First-principles data

formula	case	theory	remark	result
free-standing HfO₂ slab (parent phase: polar orthorhombic Pca21, orientation: (101), cation layers: 8)	polar axis [001], NH occupying surface O sites at a coverage of 1 per 36 Å² on each face	PBEsol on r2SCAN+rVV10 geometries	not checked against measurements; includes the effect of the field from its faces' net charge; the bare film is only metastable; it may have no barrier to the lower form; only metastable	E(products) − E(reactants) per O replaced by NH when the bare slab reacts with NH₃ and liberates H₂O 0.816 eV
free-standing Hf₀.₅Zr₀.₅O₂ slab (parent phase: polar orthorhombic Pca21, orientation: (010), cation layers: 6)	polar axis [001], Hf planes alternating with Zr planes, NH-for-O substitution at a coverage of 2 per 27 Å² on each surface	LDA on r2SCAN+rVV10 geometries	not checked against measurements; the bare film is only metastable	E(products) − E(reactants) per O replaced by NH when the bare slab reacts with NH₃ and liberates H₂O 0.755 eV
free-standing ZrO₂ slab (parent phase: polar orthorhombic Pca21, orientation: (101), cation layers: 8)	polar axis along c, 3 HCl adsorbed on each surface per 37 Å² cell	LDA on r2SCAN+rVV10 geometries	not checked against measurements; includes the effect of the field from its faces' net charge; the bare film is only metastable; it may have no barrier to the lower form; only metastable	mean HCl uptake energy per molecule, relative to the adsorbate-free film (negative if downhill) -1.756 eV